DFT results

Task: estimate the DFT (r2SCAN) result for hafnium nitride(20-21) (P63/mmc).
Answer: work function 4.0 eV
In the lab, HfN (Fm-3m) shows a work function of 3.7 eV.

Q: What does DFT (r2SCAN) give for Al5Os8Re2Ta5(116) (I4/mmm)?
A: The work function is 4.6 eV.

Q: What does DFT (r2SCAN) give for the (01-12) surface of V3Mn2C4 (P-3m1)?
A: The work function is 4.1 eV.

Task: estimate the DFT (r2SCAN) result for iron palladium(112) (I41/amd).
Answer: work function 4.7 eV

Task: estimate the DFT (r2SCAN) result for the (112) surface of Fe2Ir4ZnAl (P4/mmm).
Answer: work function 5.0 eV

Task: estimate the DFT (r2SCAN) result for Fe2NbC2(201) (P-3m1).
Answer: work function 3.5 eV

Task: estimate the r2SCAN+rVV10 result for the (0001) surface of CdPb2As2 (R-3m).
Answer: work function 3.9 eV

Q: What does DFT (r2SCAN) give for Ru3CoLu2(10-11) (R-3m)?
A: The work function is 3.0 eV.

Q: What does DFT (r2SCAN) give for PtIr3Mn2Cr2(113) (P-4m2)?
A: The work function is 4.6 eV.

Task: estimate the DFT (r2SCAN) result for FeB-type manganese monoboride(210).
Answer: work function 4.9 eV

Q: What does DFT (r2SCAN) give for NiFe3Y6(010) (Amm2)?
A: The work function is 2.9 eV.

Task: estimate the DFT (r2SCAN) result for Ga2CuCo(110) (Fm-3m).
Answer: work function 4.7 eV

Task: estimate the DFT (PBEsol) result for Ga2Ni4CoLi(01-18) (R-3m).
Answer: work function 4.5 eV

Task: estimate the DFT (r2SCAN) result for the (110) surface of Mn2WGa (Fm-3m).
Answer: work function 4.6 eV

Q: What does DFT (PBEsol) give for the (001) surface of ZrTaCo2 (Pmmn) (no spin)?
A: The work function is 3.7 eV.

Q: What does DFT (PBEsol) give for ReTaBaNaO6(110) (F-43m)?
A: The work function is 4.2 eV.

Task: estimate the DFT (r2SCAN) result for FeW2Ti(311) (Fm-3m).
Answer: work function 3.8 eV

Task: estimate the DFT (r2SCAN) result for FeLuSi2(061) (Cmcm).
Answer: work function 4.1 eV

Task: estimate the DFT (r2SCAN) result for the (0001) surface of Ti3C2 MXene (P63/mmc).
Answer: work function 4.7 eV

Q: What does DFT (r2SCAN) give for the (10-10) surface of Cd3CoCr8S16 (P63mc)?
A: The work function is 4.1 eV.

Q: What does DFT (r2SCAN) give for Mn2YB2(116) (I4/mmm)?
A: The work function is 3.5 eV.

Q: What does DFT (r2SCAN) give for Fe3Y(0001) (R-3m)?
A: The work function is 2.8 eV.

Task: estimate the r2SCAN+rVV10 result for VTiTe2(11-20) (P63/mmc).
Answer: work function 4.3 eV

Task: estimate the DFT (r2SCAN) result for IrTh3H4O4(100) (Amm2).
Answer: work function 4.1 eV